We ran r2SCAN on HSE06 geometries on the Ge-O pair (Ge_{Si}–O_{i}) in low quartz (silicon dioxide) (charge +2, spin 1, about C1 symmetry, nucleus: O with 2 Si at 1.61 to 1.62 Å, 2.81 Å from the atom with the most spin) (remark: in a test radical the isotropic part was over 25% off the all-electron value) and found that its isotropic ¹⁷O hyperfine constant A_iso is -1.68 MHz and its uniaxial hyperfine constant b of the oxygen-17 nucleus (A∥ = a + 2b) is -1.72 MHz.